Calculated properties

[LDA] Cr2GaGeC [P-6m2]: ρ = 7.22 g cm⁻³, energy relative to the most stable decomposition products = 13 meV atom⁻¹, total density of states (TDOS) at EF = 0.47 per eV per atom
[r²SCAN] ScMg2 [No. 129]: ρ = 2.22 g cm⁻³, energy relative to the most stable decomposition products = 7 meV atom⁻¹, cohesive energy per atom = 2.51 eV/atom, total density of states (TDOS) at EF = 0.53 per eV per atom
[r²SCAN] TiO(CO3) [No. 19]: ρ = 2.46 g cm⁻³, energy relative to the most stable decomposition products = 53 meV atom⁻¹, cohesive energy per atom = 6.22 eV/atom
[r²SCAN] Ti2V5W5Cd6 [No. 25]: ρ = 10.41 g cm⁻³, energy relative to the most stable decomposition products = 29 meV atom⁻¹, cohesive energy per atom = 4.42 eV/atom, total density of states (TDOS) at EF = 0.62 per eV per atom